Within LAK on r²SCAN geometries, a hydroxyl's O at interstitial H (charge -1; with two electrons trapped on metals) in amorphous oxide with a metal composition of In:Ga:Zn = 1:1:4 (remark: such values missed their lab check; a learned potential made the glass; most sites may ionize in a larger cell; some sites aren't minima in HSE06; some sites include a lasting rearrangement of the glass; most sites are probably less stable than at charge +1) is found to have an average magnitude of C_Q = e²qQ/h for ¹⁷O over the 4 sites with a bonding environment of 1 In and 2 Zn of 5.49 MHz and a ⟨abs(C_Q)⟩ of ¹⁷O over 7 sites bonded to 3 Zn of 5.14 MHz.